Computed values

- Hf0.5Zr0.5O2:(Y,Mo) in the polar Pca2₁ phase, on 12.5% and 6.25% of cation sites respectively, fully relaxed (zero stress), one Hf13Zr13Y4Mo2O64 SQS realization, single ferroelectric domain, Voigt axes 1 ∥ long lattice vector and 3 ∥ P counted from fluorite: LDA (remark: not checked against measurements) piezoelectric charge coefficient (d33) -3.8 pm/V, piezoelectric charge coefficient (d31) -2.4 pm/V, piezoelectric charge coefficient (d32) -2.4 pm/V, piezoelectric charge coefficient (d15) -2.7 pm/V, piezoelectric charge coefficient (d24) 9.7 pm/V, d33,f piezo coefficient of a clamped thin film (c-axis direction) -5.38 pm/V
- bare C54-TiSi2(001), surface Si atom (bonded to 2 Si and 4 Ti, and to Ti of the adsorbate; 0.1 Å below the adsorbate-free surface's top heavy atom) beside reacted TiCp(NMe2)3 (split into C6H18N3Ti (on Si and Ti) and C5H5 (on Ti)), coverage 0.64 per nm²: RPBE ΔSCF on r²SCAN+rVV10 geometries (remark: its lab check passed, but had no case like this; the thin slab distorts; the surface is metastable, as it has a lower form; other products may be lower) Si 2p3/2 core-level binding energy (CLBE, Fermi-level reference, aligned to one measured peak) 98.94 eV, Si 2p3/2 binding energy shift relative to the substrate peak -0.14 eV
- hydroxyl-covered α-Al2O3(0001) surface bearing 15.3 bridging OH groups nm⁻², reaction (O)2Al(OiPr)* + H2O → (O)2Al(OH)* + iPrOH (co-reactant's ligand exchange; following O-H* + AlMe2(OiPr) → O-AlMe(OiPr)* + CH4 and then O-H* + O-AlMe(OiPr)* → (O)2Al(OiPr)* + CH4; the grafted Al is bonded to two O and one OH of the surface), A = 1.37 nm² per surface cell: transition-state theory on ωB97M-V//r²SCAN+rVV10 (remark: r2SCAN+rVV10 missed its lab check on barriers; the products lie above the transition state) decadic logarithm of the rate per available site in 1/s, from the gas phase over the barrier, at 1 Torr and 100 °C -0.1, decadic logarithm of the rate per available site in 1/s, from the gas phase over the barrier, at 1 Torr and 200 °C 0.3, decadic logarithm of the rate per available site in 1/s, from the gas phase over the barrier, at 1 Torr and 300 °C 0.5, decadic logarithm of the rate per available site in 1/s, from the gas phase over the barrier, at 1 Torr and 400 °C 0.8, log k (base 10, s⁻¹) referenced to the adsorbed state, T = 100 °C 1.8, log k (base 10, s⁻¹) referenced to the adsorbed state, T = 200 °C 4.1
- amorphous SiO2 with 4.1×10¹⁴ F atoms/cm², ligand transfer F* + In(CH3)3 → CH3* + InF(CH3)2, which hands CH3 to a top Si atom (originally bonded to 3 O and 1 F), surface area of 1.45 nm² per cell: rev-vdW-DF2//r²SCAN+rVV10 (remark: not checked against measurements; one patch of a glass that a learned potential made; the surface is metastable, as it has a lower form) adsorption energy of the unreacted molecule (negative = exothermic) -0.56 eV, ΔEr from isolated reactants to desorbed products 0.00 eV, reaction energy to the adsorbed products, referenced to the separated reactants, excluding desorption -0.57 eV, E_des(product) 0.57 eV
- substrate-free ZrO2 film 6 cation layers thick, cut parallel to the (110) plane of the tetragonal P42/nmc crystal, reference cell for hkl: 3.6 × 3.6 × 5.2 Å, adsorbate loading per face: 1 HCl per 26 Å²: r²SCAN+rVV10 (remark: not checked against measurements; the bare film is only metastable; it may have no barrier to the lower form; sensitive to the arrangement of H; only metastable) ionization potential change ΔI compared with the bare slab (bulk valence band top to vacuum level, both faces averaged) -0.24 eV
- rutile cell of 16 TiO2 formula units in which 2 In and 1 Mo occupy Ti sites, lowest-energy arrangement identified, zero stress, space group P1, ideal rutile cell setting with a ≤ b: PBEsol (remark: the same calculation in r2SCAN+rVV10 missed its lab check; the rutile cell can't hold a distortion that may lower it; undoped rutile TiO2 comes out much too soft) frequency of the a-polarised soft phonon 81 cm-1, soft-mode frequency along the b axis 125 cm-1, soft TO mode frequency for E ∥ c 64 cm-1, ratio of the soft-mode dielectric strength to the ionic permittivity along a 0.14, fractional soft-mode contribution to ε_ion along b 0.18, soft-mode fraction of the ionic dielectric tensor component ε_ion,cc 0.18
- an α-In2Se3-type monolayer of Ga2S3, in a form with sixfold metals and the middle anion off-centre, on its own relaxed lattice: LDA (remark: not checked against measurements) ΔE relative to the polar phase 118.28 meV per 5-atom cell
- ZrSiO4 (I41/amd), F on O's site, charge 0, spin 1/2, about Cs symmetry, nucleus: Si with 4 O at 1.62 to 1.63 Å, 3.54 Å from the atom with the most spin: DD-PBE0 on HSE06 geometries (remark: this charge is never the stable one; the isotropic part lacks core polarization) Si-29 contact hyperfine constant -10.6 MHz, anisotropic HF interaction constant b for ²⁹Si (defined by A∥ = a + 2b) -0.71 MHz
- amorphous HfO2 on amorphous InGaZn4O7, O atom (bonded to 1 Zn at 1.97 Å and 2 Hf at 2.00 to 2.18 Å; 3.5 Å from the defect's centre; 1.2 Å into the amorphous HfO2 from the interface) at an O vacancy (charge 0; 2.0 Å into the amorphous InGaZn4O7 from the interface) in a stack: PBEsol ΔSCF on HSE06 geometries (remark: atoms' shifts narrowly missed their lab check; one small model of the interface; includes a wider rearrangement of the stack; atoms move off their sites) O 1s chemical shift relative to the same atom in the absence of the defect 0.77 eV, ΔEB^initial(O 1s) vs. the same atom without the defect 0.91 eV, O 1s ΔBE, final-state part (with defect minus without, same atom) -0.14 eV
- amorphous In-Ga-Zn oxide (In:Ga:Zn = 5:1:3), metal with a share of the trapped electrons at an O vacancy holding one H (charge -1; with two electrons trapped on metals): HSE06 ΔSCF on r²SCAN geometries (remark: not checked against measurements; a learned potential made the glass; without the cell's charged background, about 0.2 eV higher per unit of positive charge; most sites may ionize in a larger cell; most sites are probably less stable than at charge +1) mean Ga 2p core-level binding-energy shift over 4 Ga sites (relative to the Ga mean in the defect-free film) -0.41 eV, minimum Ga 2p core-level shift (CLS) across 4 Ga sites, referenced to the mean Ga binding energy in the defect-free film -0.78 eV, highest Ga 2p core-level shift among 4 Ga sites, relative to the mean Ga 2p binding energy of the defect-free film -0.14 eV, mean In 3d core-level binding-energy shift over 30 In sites (relative to the In mean in the defect-free film) -0.39 eV, minimum In 3d core-level shift (CLS) across 30 In sites, referenced to the mean In binding energy in the defect-free film -0.72 eV, highest In 3d core-level shift among 30 In sites, relative to the mean In 3d binding energy of the defect-free film 0.01 eV
- additional cobalt atom in the amorphous As2Se3 matrix, net charge -1, Fermi energy at midgap, cell average over ground-state sites: r²SCAN+rVV10 on r²SCAN geometries (remark: not checked against measurements; a learned potential made the glass; the guest binds to a flaw of the glass in some cells) solution energy relative to bulk Co -0.20 eV, dissolution energy with respect to a free Co atom -5.09 eV
- α-quartz GeO2 (P3121), Hf on Ge's site next to P on Ge's site, charge 0, spin 1/2, about C1 symmetry, nucleus: Ge with 3 O at 1.77 to 1.79 Å, with the most spin: r²SCAN on HSE06 geometries (remark: this charge is never the stable one) CQ(⁷³Ge) 6.71 MHz, local spin population from Voronoi analysis 0.507 electrons
- Ge–O scission by OH⁻(aq) in the Ge(OH)3-OSiH3 cluster representing the oxide of SiGe, with 4 extra explicit water molecules and 1 M etchant, via an associative route: ωB97M-V/SMD//B3LYP-D4 (remark: this method missed its lab check) electronic energy of the post-reaction complex with respect to the separated reactants -92.6 kJ mol⁻¹
- homogeneous gas reaction TiBr4 + GeH2 → Ti(GeH2Br)Br3 (bond insertion): PW6B95-D3(BJ)//ωB97X-D3(BJ) (remark: the same calculation in ωB97M-V missed its lab check on activation energies) enthalpy of activation at 298 K (singlet pathway, from separated reactants) -32.2 kJ mol⁻¹
- amorphous In-Ga oxide (In:Ga = 3:1), O atom (bonded to 3 In and 1 Ga; 3.11 Å from the defect) at interstitial H (charge -1; as a hydroxyl; nearest metals Ga at 2.3 Å, Ga at 2.4 Å, In at 2.8 Å, In at 3.0 Å and In at 3.1 Å): LAK on r²SCAN geometries (remark: such values missed their lab check; a learned potential made the glass; it may ionize in a larger cell; metals trap two of the electrons, and in HSE06 such forms are almost never as stable as charge +1) NQCC C_Q for ¹⁷O 2.09 MHz
- surface species Ti(CH3NCH2)(N(CH3)2)Cl2 on mixed-terminated (Si/Ti) Ti5Si3(0001): rev-vdW-DF2 (remark: the program warned about an electronic state; some starts fell apart, so it may be short-lived) maximum C-N bond length within the adsorbate 1.49 Å, maximum Ti-Cl bond length within the adsorbate 2.60 Å
- reaction Pt(acac)2(g) + 3/4 (CH3)3CNH2(g) → Pt(s) + 7/4 Hacac(g) + 3/4 CH3C(CH2)NH2(g) + 3/4 C2H4(g) + 1/2 CO(g), Hacac: acetylacetone (enol), acac: acetylacetonate: CCSD(T) with measured sublimation enthalpies ΔrH(298 K) 0.20 eV
- m-phase Hf0.5Zr0.5O2 (P21/c) containing lanthanum at 12.5% and molybdenum at 6.25% of all cations, stress-free, Hf13Zr13La4Mo2O64 SQS supercell, one configuration: PBEsol (remark: not checked against measurements; the monoclinic phase is strongly distorted) mean electronic dielectric constant 5.30
- CH3CCH2 on the (001) face of Al/Cu-terminated η2-CuAl in the b < c < a setting: optB88-vdW//rev-vdW-DF2 (remark: the same calculation in rev-vdW-DF2 missed its lab check) formation energy relative to CH4(g) and H2(g) 2.35 eV
- amorphous indium gallium zinc oxide with an atomic ratio of In:Ga:Zn = 10:1:1, In atom (bonded to 6 O at 2.14 to 2.39 Å), melt-quench model no. 5, without defects: r2SCAN (remark: such values missed their lab check, which had only other elements; a learned potential made the glass) C_Q (e²qQ/h) of ¹¹⁵In -114 MHz, η (EFG) 0.35
- Pd atom occupying an Zr site in amorphous ZrB2, unweighted average over sites: PBEsol on r²SCAN geometries (remark: not checked against measurements; a learned potential made the glass; some hops differ from the host atom's; sites were chosen for an easy hop of the host's atom) binding energy with an adjacent zirconium vacancy, positive when binding is favorable 0.27 eV
- SiH3SiH2SiH2 adsorbed on the Ni/Si-terminated (111) surface of NiSi precovered with Ni at 7.8 nm⁻², in-plane cell area 1.16 nm²: r²SCAN+rVV10//rev-vdW-DF2 (remark: the same calculation in rev-vdW-DF2 missed its lab check on clean surfaces; an adsorbate has partly split; an adsorbed state may be short-lived) formation energy relative to SiH4(g) and H2(g) -4.62 eV, adsorption energy relative to that on the clean surface (positive = destabilized) -3.46 eV
- a-Si3N4 slab carrying 4.3 F and 4.3 NH per nm² of surface, etch step (*N)3SiF + HF(g) + NH3(g) → (*N)2SiF2 + *NH + NH3(g) (HF breaking the Si-N back bond, with NH3 as the proton's relay), attack on the 1.80 Å bond of the Si with pre-reaction bonds to F (1.58 Å) and N (1.73, 1.77, 1.80 Å), in a cell of 1.16 nm²: HSE06-D3(BJ)//r²SCAN+rVV10 (remark: r2SCAN+rVV10 missed its lab check on barriers; a barrierless path may exist; a higher saddle may lie on the way; a lower path may exist; its edge-sharing tetrahedra may be unusually reactive; one patch of a glass that a learned potential made; one site of one small amorphous model; the saddle covers only a later part of the step; the saddle covers only part of the step; the surface is metastable, as it has a lower form) backward activation energy Ea,b (adsorbed products as reference) 3.44 eV
- amorphous indium gallium zinc oxide with an atomic ratio of In:Ga:Zn = 1:3:2, O atom (bonded to 2 In and 1 Ga; to 2 In and 2 Ga without the defect; 3.58 Å from the defect) at interstitial H (charge -1; as H on metal; nearest metals Zn at 1.7 Å, Zn at 1.7 Å, Ga at 2.6 Å, Ga at 3.0 Å and Zn at 3.6 Å): LAK on r²SCAN geometries (remark: such values missed their lab check; a learned potential made the glass; usually not the lowest form at this charge; the sign means little, as η is near 1) NQCC C_Q for ¹⁷O -3.47 MHz